## VHfNbS6 [R3, #146]
rev-vdW-DF2 results
formation energy: -1.3 eV/atom

## LaYGeN2O2 [P3m1]
LAK results
formation energy: -2.0 eV/atom

## Bi2Ge2O7 [Fd-3m, #227]
MACE-MPA-0 (machine-learned potential) results
formation energy: -1.6 eV/atom

## La2Te2HF [P-6m2, #187]
r2SCAN results
formation energy: -2.3 eV/atom

## SnZnSeTe [P2_1/m, #11]
LDA results
remark: doubtful: it includes the strain energy of another functional's geometry
formation energy: -0.3 eV/atom

## AlSe2 [P6_3/mmc, #194]
r²SCAN+D3(BJ) results
formation energy: -0.5 eV/atom

## Hg5S3SeTe [R3m, #160]
SevenNet-l3i5 (machine-learned potential) results
formation energy: 0.0 eV/atom

## MnCo2Ni [P4/mmm, #123]
PET-OMat-S (machine-learned potential) results
remark: not the ground state
formation energy: 0.0 eV/atom

## SnPtSe4 [C2/m, #12]
LDA results
formation energy: -0.4 eV/atom

## PoCl2 [P4/mmm], started as Pmmm
LDA results
formation energy: -0.4 eV/atom

## BaSrPb2Te4 [P2/m, #10]
MS2 results
remark: doubtful: it includes the strain energy of another functional's geometry
formation energy: -1.1 eV/atom

## RhRu6Pt [P-6m2]
PET-OMat-S (machine-learned potential) results
formation energy: 0.0 eV/atom

## BaGd2NiO5 [Immm, #71]
r2SCAN results
remark: doubtful: it includes the strain energy of another functional's geometry
formation energy: -3.0 eV/atom

## YScAl2N4 [I-4m2, #119]
RPA@r²SCAN results
formation energy: -1.5 eV/atom

## TaS2 [Pa-3, #205]
TM results
remark: doubtful: it includes the strain energy of another functional's geometry
formation energy: -0.7 eV/atom
measured: TaS2 (phase not stated): formation enthalpy -84.6 kcal/mol (298 K)

## SrZn2Ga2 [P4/nmm, #129]
MACE-MPA-0 (machine-learned potential) results
formation energy: -0.4 eV/atom

## Cu2CdSnS4 [Pmm2, #25]
WC results
remark: doubtful: it includes the strain energy of another functional's geometry
formation energy: -0.4 eV/atom

## HfNbCSi [P-3m1]
r2SCAN results
formation energy: -0.8 eV/atom

## CeCuPb [P6_3/mmc, #194]
SevenNet-0 (machine-learned potential) results
formation energy: -0.3 eV/atom

## C3H3ClN2O3 [P2_1/m, #11]
r²SCAN+rVV10 results
formation energy: -0.2 eV/atom

## Ni3Ga [I4/mmm, #139]
r2SCAN results
formation energy: -0.2 eV/atom

## GaCuSO [R3m]
RPA@r²SCAN results
remark: doubtful: it includes the strain energy of another functional's geometry
formation energy: -0.9 eV/atom

## Hf2Ni3Cu3 [R32, #155]
HSE06 results
remark: doubtful: it includes the strain energy of another functional's geometry
formation energy: -0.3 eV/atom

## CrCu5 [Cm, #8]
HSE06 results
formation energy: 0.1 eV/atom